Calculations on Hf₃Fe₈In in R3m with DFT (r2SCAN) yield a per-atom electron population of the occupied In(5p) states of 2.7 and a centroid of the occupied In 5p PDOS (EF = 0) of -3.44 eV.

With DFT (r2SCAN), we obtain for La8FeCo2 in C2/m a per-atom electron population of the occupied Co(3d) states of 7.9 and a centroid of the occupied Co 3d PDOS (EF = 0) of -1.67 eV.

With r2SCAN+rVV10, we obtain for C₁₀H₁₀Cl₂N₂O₄ in P2₁/c a per-atom electron population of the occupied N(2p) states of 3.7, a centre of gravity of the occupied N 2p states with respect to the top of the valence band of -6.13 eV, a per-atom electron population of the occupied Cl(3p) states of 5.1 and a centre of gravity of the occupied Cl 3p states with respect to the top of the valence band of -3.90 eV.

With DFT (r2SCAN), we obtain for K2AgBiF6 in P21/c a per-atom electron population of the occupied Bi(6p) states of 1.0, a centre of gravity of the occupied Bi 6p states with respect to the top of the valence band of -5.25 eV, a per-atom electron population of the occupied F(2p) states of 5.7 and a centre of gravity of the occupied F 2p states with respect to the top of the valence band of -3.88 eV.

With DFT (r2SCAN), we obtain for YbNi₄Au in F-43m a per-atom electron population of the occupied Au(5d) states of 9.6 and a centroid of the occupied Au 5d PDOS (EF = 0) of -4.70 eV.

With r2SCAN+rVV10, we obtain for Ba₂AgPuS₅ in Cmc2₁ a per-atom electron population of the occupied Ag(4d) states of 9.7, a centroid of the occupied Ag 4d PDOS (EF = 0) of -3.80 eV, a per-atom electron population of the occupied Ba(5p) states of 6.0, a centroid of the occupied Ba 5p PDOS (EF = 0) of -11.95 eV, a per-atom electron population of the occupied Pu(6d) states of 2.5 and a per-atom electron population of the occupied Pu(5f) states of 5.1.

Calculations on ScNi2In2 in P4/nmm with DFT (r2SCAN) yield a per-atom electron population of the occupied Sc(3d) states of 1.7, a centroid of the occupied Sc 3d PDOS (EF = 0) of -1.79 eV, a per-atom electron population of the occupied Ni(3d) states of 8.9, a centroid of the occupied Ni 3d PDOS (EF = 0) of -1.67 eV, a per-atom electron population of the occupied In(5s) states of 1.2 and a centroid of the occupied In 5s PDOS (EF = 0) of -6.17 eV.

With DFT (r2SCAN), we obtain for Ni₂GaAl in P4/mmm a per-atom electron population of the occupied Al(3p) states of 2.4 and a centroid of the occupied Al 3p PDOS (EF = 0) of -4.67 eV.

Calculations on ScPtAl4 in Cmcm with DFT (r2SCAN) yield a per-atom electron population of the occupied Sc(3d) states of 1.9, a centroid of the occupied Sc 3d PDOS (EF = 0) of -1.99 eV, a per-atom electron population of the occupied Pt(5d) states of 9.0, a centroid of the occupied Pt 5d PDOS (EF = 0) of -4.87 eV, a per-atom electron population of the occupied Al(3p) states of 2.2 and a centroid of the occupied Al 3p PDOS (EF = 0) of -3.81 eV.

Calculations on barium gallate in P6₃22 with DFT (r2SCAN) yield a per-atom electron population of the occupied Ba(5p) states of 5.9, a centre of gravity of the occupied Ba 5p states with respect to the top of the valence band of -10.38 eV, a per-atom electron population of the occupied Ga(4s) states of 0.5, a centre of gravity of the occupied Ga 4s states with respect to the top of the valence band of -5.02 eV, a per-atom electron population of the occupied Ga(4p) states of 0.9 and a centre of gravity of the occupied Ga 4p states with respect to the top of the valence band of -2.85 eV.

Calculations on YBiPdSe3 in Cmcm with r2SCAN+rVV10 yield a per-atom electron population of the occupied Se(4p) states of 4.6 and a centroid of the occupied Se 4p PDOS (EF = 0) of -3.20 eV.

Calculations on KSn₂VCl₈ in P-1 with r2SCAN+U+rVV10 yield a per-atom electron population of the occupied K(3p) states of 6.0, a centre of gravity of the occupied K 3p states with respect to the top of the valence band of -12.48 eV, a per-atom electron population of the occupied Sn(5s) states of 1.9, a centre of gravity of the occupied Sn 5s states with respect to the top of the valence band of -4.58 eV, a per-atom electron population of the occupied Sn(5p) states of 1.4 and a per-atom electron population of the occupied V(3d) states of 3.4.

Calculations on PdSe₂S₄Cl₂ in P-1 with r2SCAN+rVV10 yield a per-atom electron population of the occupied Pd(4d) states of 8.9, a centre of gravity of the occupied Pd 4d states with respect to the top of the valence band of -2.25 eV, a per-atom electron population of the occupied Se(4p) states of 3.8, a per-atom electron population of the occupied S(3p) states of 4.1, a per-atom electron population of the occupied Cl(3p) states of 5.5 and a centre of gravity of the occupied Cl 3p states with respect to the top of the valence band of -2.45 eV.

Calculations on Ba₂SiP₂ in P2₁/c with r2SCAN+rVV10 yield a per-atom electron population of the occupied Ba(5p) states of 6.0, a centre of gravity of the occupied Ba 5p states with respect to the top of the valence band of -13.48 eV, a per-atom electron population of the occupied Si(3p) states of 3.0, a per-atom electron population of the occupied P(3p) states of 4.5 and a centre of gravity of the occupied P 3p states with respect to the top of the valence band of -2.18 eV.

With r2SCAN+rVV10, we obtain for C₈H₁₀N₄NiO₆ in P2₁/c a per-atom electron population of the occupied Ni(3d) states of 8.3, a centre of gravity of the occupied Ni 3d states with respect to the top of the valence band of -1.26 eV, a per-atom electron population of the occupied C(2p) states of 2.4, a centre of gravity of the occupied C 2p states with respect to the top of the valence band of -5.97 eV, a per-atom electron population of the occupied O(2p) states of 4.8 and a centre of gravity of the occupied O 2p states with respect to the top of the valence band of -4.25 eV.

Calculations on Eu₂FeSbO₆ in C2/m with r2SCAN+U yield a per-atom electron population of the occupied Sb(5s) states of 0.6, a centroid of the occupied Sb 5s PDOS (EF = 0) of -9.89 eV, a per-atom electron population of the occupied Sb(5p) states of 1.0, a centroid of the occupied Sb 5p PDOS (EF = 0) of -6.69 eV, a per-atom electron population of the occupied O(2p) states of 5.0 and a centroid of the occupied O 2p PDOS (EF = 0) of -4.28 eV.

With DFT (r2SCAN), we obtain for EuNb₂V₂O₁₁ in R-3m a per-atom electron population of the occupied V(3d) states of 2.9, a centroid of the occupied V 3d PDOS (EF = 0) of -5.90 eV, a per-atom electron population of the occupied O(2p) states of 4.8 and a centroid of the occupied O 2p PDOS (EF = 0) of -5.06 eV.

Calculations on Sc₈CAs₃Se₃ in R-3m with DFT (r2SCAN) yield a per-atom electron population of the occupied Sc(3d) states of 1.9, a centroid of the occupied Sc 3d PDOS (EF = 0) of -2.81 eV, a per-atom electron population of the occupied C(2p) states of 3.5, a centroid of the occupied C 2p PDOS (EF = 0) of -2.78 eV, a per-atom electron population of the occupied As(4s) states of 1.6 and a centroid of the occupied As 4s PDOS (EF = 0) of -11.48 eV.

Calculations on TiWMoCr in F-43m with DFT (r2SCAN) yield a per-atom electron population of the occupied Ti(3d) states of 2.8, a centroid of the occupied Ti 3d PDOS (EF = 0) of -1.74 eV, a per-atom electron population of the occupied W(5d) states of 4.9, a centroid of the occupied W 5d PDOS (EF = 0) of -2.47 eV, a per-atom electron population of the occupied Mo(4d) states of 5.4 and a centroid of the occupied Mo 4d PDOS (EF = 0) of -2.26 eV.

With DFT (r2SCAN), we obtain for In₃Al₂F₉ in R-3c a per-atom electron population of the occupied F(2p) states of 5.6 and a centre of gravity of the occupied F 2p states with respect to the top of the valence band of -4.18 eV.

With DFT (r2SCAN), we obtain for Rb₃Na₂HgF₉ in P-3m1 a per-atom electron population of the occupied Rb(4p) states of 6.0, a centroid of the occupied Rb 4p PDOS (EF = 0) of -7.72 eV, a per-atom electron population of the occupied Hg(5d) states of 9.3, a centroid of the occupied Hg 5d PDOS (EF = 0) of -6.30 eV, a per-atom electron population of the occupied F(2p) states of 5.7 and a centroid of the occupied F 2p PDOS (EF = 0) of -1.99 eV.

With r2SCAN+rVV10, we obtain for C13H16I2N4O in P-1 a per-atom electron population of the occupied C(2p) states of 2.6, a centre of gravity of the occupied C 2p states with respect to the top of the valence band of -5.95 eV, a per-atom electron population of the occupied H(1s) states of 0.6, a centre of gravity of the occupied H 1s states with respect to the top of the valence band of -6.59 eV, a per-atom electron population of the occupied O(2p) states of 4.6 and a centre of gravity of the occupied O 2p states with respect to the top of the valence band of -3.92 eV.

With DFT (r2SCAN), we obtain for PdPt14Al in Amm2 a per-atom electron population of the occupied Pd(4d) states of 9.3, a centroid of the occupied Pd 4d PDOS (EF = 0) of -3.02 eV, a per-atom electron population of the occupied Pt(5d) states of 8.9, a centroid of the occupied Pt 5d PDOS (EF = 0) of -3.40 eV, a per-atom electron population of the occupied Al(3p) states of 2.1 and a centroid of the occupied Al 3p PDOS (EF = 0) of -4.86 eV.

Calculations on PrTaO4 in P21/c with DFT (r2SCAN) yield a per-atom electron population of the occupied Pr(5d) states of 1.1, a centre of gravity of the occupied Pr 5d states with respect to the top of the valence band of -2.41 eV, a per-atom electron population of the occupied Ta(5d) states of 2.3, a centre of gravity of the occupied Ta 5d states with respect to the top of the valence band of -3.41 eV, a per-atom electron population of the occupied O(2p) states of 4.9 and a centre of gravity of the occupied O 2p states with respect to the top of the valence band of -1.89 eV.